Computed values

We ran DFT-r2SCAN on an O atom (bonded to 1 In, 1 Ga and 1 Zn; 3.12 Å from the defect) at interstitial H (charge -1; as H on metal; nearest metals In at 1.9 Å, In at 2.3 Å, Ga at 3.2 Å, In at 3.2 Å and In at 3.3 Å) in InGaZnO₄ in a low-density amorphous state at 5.53 g/cm³ (remark: such values missed their lab check; a learned potential made the glass; usually not the lowest form at this charge) and found that its ¹⁷O QCC (C_Q) is 4.71 MHz and its electric-field-gradient (EFG) asymmetry η is 0.84. When bis(cyclopentadienyl)ruthenium adsorbed on a full inhibitor layer of (dimethylamino)trimethylsilane (bound by SiMe3(NMe2) + H* → SiC3H9* + C2H7N; 2.8 per nm²) on amorphous SiO₂ with 4.1 OH/nm² (supercell area of 1.45 nm²) is calculated with rev-vdW-DF2//r2SCAN+rVV10 (remark: not checked against measurements; one patch of a glass that a learned potential made; the slab has a lower form), the E_ads of the molecule (negative = bound) is -0.45 eV.